Computed values

| compound | symmetry | case | theory | remark | result |
|---|---|---|---|---|---|
| Ta5W3 | P4/mmm | dilute Cu solute | DFT (r2SCAN) | - | dissolution energy of copper 0.38 eV; Cu solution enthalpy at saturation 0.38 eV; Cu-induced volume change per dopant atom -3.0 Å³; excess of the dissolution enthalpy at saturation over its element-referenced value 0.00 eV |
| Bi6TmLa17O36 | P1, triclinic | - | r2SCANh | - | cell volume per atom 17.9 Å3/atom |
| Mo2Nb2Ta | I4/mmm, tetragonal | (0 0 1) surface | DFT (r2SCAN) | on (001), nearest to Mo and Nb | EFS(H2O dissociation, adjacent fragments, r²SCAN) -2.32 eV |
| ordered Mg0.5Cd0.5S | P-4m2, tetragonal | - | hybrid DFT (HSE06) | - | cell volume per atom 24.0 Å3/atom |
| orthorhombic Bi2SiO5 | Cmc2_1, orthorhombic | - | r2SCAN+rVV10 | - | splitting between the lowest and next conduction bands at the conduction band minimum 1.05 eV; minimum VB1–VB2 splitting over states near the VBM 0.45 eV; hole effective mass in the lightest direction 0.69 m0; largest principal effective mass of holes 6.13 m0; energy separation between the VBM and the opposite-spin valence band edge 0.00 eV; energy separation to the next band at the valence band maximum 0.55 eV |
| ZnNa2Cl2F2 | I4/mmm, tetragonal | - | r2SCAN+rVV10 | - | incompressibility 46 GPa |
| IrBaF6 | R-3, rhombohedral | - | DFT (r2SCAN) | - | ΔEf -2.73 eV/atom |
| ZnSbO2Cl | P2_1/m, monoclinic | (1 0 0) surface | r2SCAN+rVV10 | - | χ (semilocal DFT) 4.13 eV; IE (semilocal DFT) 7.28 eV |
| Pa2Pb2O7 | Fd-3m, cubic | - | a fit to the RPA's screening (on r2SCAN's bands) | - | inverse screening length 1.32 Å⁻¹ |
| Pt4Ni3Sc | I4/mmm, tetragonal | (1 1 4) surface, slab: large | DFT (r2SCAN) | - | H2O adsorption energy using the regularized-restored SCAN (r²SCAN) functional -1.02 eV; NH3 adsorption energy using the regularized-restored SCAN (r²SCAN) functional -1.24 eV; r2SCAN adsorption energy difference (H2O minus NH3) 0.22 eV |
| RuO2 | P4_2/mnm, tetragonal | - | DFT (r2SCAN) | - | area-weighted mean surface energy from the Wulff construction 1.411 J/m²; area fraction of the dominant facet family in the Wulff shape 55 %; flatness of the Wulff construction 1; elongation of the crystal's equilibrium form 1.19; degree of sphericity of the equilibrium crystal habit 0.89; E_f of a 5 nm nanoparticle -1.069 eV/atom |
| Bi2SnAl4Te | I-42m, tetragonal | (1 0 2) surface | r2SCAN+rVV10 | - | surface formation energy 0.64 J/m² |
| AgLa3GeS7 | P6_3, hexagonal | element: Ag | r2SCAN, harmonic | - | single-axis r.m.s. atomic displacement √⟨u²⟩ of Ag at T = 298 K (r2SCAN meta-GGA) 0.113 Å |
| TaBSe | R-3m, rhombohedral | - | r2SCAN+D4 | - | barrier height for layer gliding 2.09 meV/Å²; energy barrier for interlayer sliding at the more resistant gap if two exist 2.09 meV/Å² |
| Fe3Mn5 | Cmmm, orthorhombic | - | DFT (r2SCAN) | - | D_calc 7.25 g cm⁻³; energy above the lowest-energy combination of other phases 71 meV per atom; atomization energy per atom 3.70 eV/atom; DOS at EF 0.54 per eV per atom |
| Ti2NaSbO6 | P4mm, tetragonal | - | DFT (r2SCAN) | - | net magnetic moment μ 0.00 μB/atom |
| Sc2Pt2O7 | Fd-3m, cubic | - | hybrid DFT (HSE06) | - | calculated Eg^dir 4.06 eV |
| Al2Pt2La | I4/mmm, tetragonal | - | DFT (r2SCAN) | - | cell volume per atom 19.7 Å3/atom |
| VNb2Mg2O8 | C2/c, monoclinic | - | DFT (r2SCAN) | - | net magnetic moment μ 0.00 μB/atom |
| BiSbTeSe2 | R3m, rhombohedral | - | r2SCAN+rVV10 | - | cell volume per atom 30.0 Å3/atom |
| HgZn7Hf8F48 | R-3 | - | PBE0 | - | ΔEf -3.38 eV/atom |
| ordered AlSb0.5P0.5 | I-42d, tetragonal | - | HSE06+D3 | - | calculated Eg^dir 1.74 eV; calculated SOC-corrected band gap 1.64 eV; D_calc 3.64 g cm⁻³; energy above the lowest-energy combination of other phases 32 meV per atom |
| chalcopyrite CdSiAs2 | I-42d | - | an optimally tuned hybrid (PBE-based) | - | tuned percentage of short-range HF exchange 25.2 %; Wannier spread Ω of the orbital used for tuning 3.39 Å² |
| AlZnPS | R3m, rhombohedral | substitutional arsenic on the sulfur site (AsS) | r2SCAN, against HSE06's band edges | - | acceptor level above the VBM 0.70 eV; depth of the defect's deepest level from the nearer band edge 0.70 eV |
| Ga2La4O9 | P2_1/c, monoclinic | - | DFT (r2SCAN) | - | net magnetic moment μ 0.00 μB/atom |
| Ni3B | Pnma, orthorhombic | species: O2 | DFT (r2SCAN) | - | energy released on O2 uptake 7.19 eV per molecule; first-step O2 uptake by mass 12.8 % |
| MnIr3 | P63/mmc | (10-10) surface | DFT (r2SCAN) | - | surface formation energy 2.43 J/m² |
| CdAgSb | F-43m, cubic | - | DFT (r2SCAN) | - | incompressibility 68 GPa |
| CuNiSb2 | Pmma, orthorhombic | - | DFT (r2SCAN) | - | incompressibility 104 GPa |
| Al10ZnO16 | R3m, rhombohedral | (11-20) surface | DFT (r2SCAN) | - | surface formation energy 1.89 J/m² |
| Co2CdO4 | Fd-3m, cubic | - | r2SCAN+rVV10 | - | elongation of the crystal's equilibrium form 1; flatness of the Wulff construction 1; area-weighted mean surface energy from the Wulff construction 1.947 J/m²; E_f of a 5 nm nanoparticle -1.206 eV/atom; degree of sphericity of the equilibrium crystal habit 0.95 |
| Ba2Si3O8 | P21 | interstitial Cd | the study of a defect (r2SCAN, against HSE06's band edges) | - | defect formation energy for a midgap Fermi level, minimized over the allowed atomic chemical potentials 2.15 eV; interstitial formation energy at mid-gap (elemental reference) 2.15 eV |